Calculated properties

Q: What does PET-OMAD-S+D3(BJ) (machine-learned potential) give for CdTiWO6 (space group P312)?
A: The shear modulus (Hill average) is 54.78 GPa, the Young's modulus (Hill average) is 144.8 GPa, the elastic constant C11 is 283.0 GPa, the elastic constant C12 is 150.0 GPa, the elastic constant C13 is 83.01 GPa and the elastic constant C33 is 138.0 GPa.

Q: What does SevenNet-l3i5 (machine-learned potential) give for NbAuAl (space group #194)?
A: The shear modulus (Hill average) is 41.62 GPa, the Young's modulus (Hill average) is 115.5 GPa, the elastic constant C11 is 236.4 GPa, the elastic constant C12 is 158.6 GPa, the elastic constant C13 is 142.6 GPa and the elastic constant C33 is 194.5 GPa.

Task: estimate the PET-OMat-S (machine-learned potential) result for Rh4ZnGe2 (space group #123).
Answer: shear modulus (Hill average) 83.79 GPa, Young's modulus (Hill average) 218.1 GPa, elastic constant C11 291.9 GPa, elastic constant C12 136.2 GPa, elastic constant C13 116.0 GPa and elastic constant C33 330.6 GPa

Q: What does SevenNet-0 (machine-learned potential) give for In3GaP2Sb2 (space group #160)?
A: The shear modulus (Hill average) is 15.96 GPa, the Young's modulus (Hill average) is 42.51 GPa, the elastic constant C11 is 63.64 GPa, the elastic constant C12 is 30.77 GPa, the elastic constant C13 is 29.72 GPa and the elastic constant C33 is 72.01 GPa.